{"compound": "gas-phase reaction WF2 → WF + F", "method": "PBE0-D3(BJ)", "remark": "spin-orbit coupling is treated only roughly; a ground state's spin is unsure", "W-F distance to the leaving ligand in the reactant [Å]": 1.815, "total Wiberg-Mayer bond order to the leaving ligand": 0.93, "relaxed force constant of the bond that breaks [N/m]": 552, "Bader charge on the leaving ligand in the reactant [e]": -0.66, "electronic dissociation energy to unrelaxed fragments [kJ/mol]": 563}
{"compound": "gas-phase reaction WF → W + F", "method": "PBE0-D3(BJ)", "W-F distance to the leaving ligand in the reactant [Å]": 1.885, "total Wiberg-Mayer bond order to the leaving ligand": 0.82, "relaxed force constant of the bond that breaks [N/m]": 422, "Bader charge on the leaving ligand in the reactant [e]": -0.69, "electronic dissociation energy to unrelaxed fragments [kJ/mol]": 501}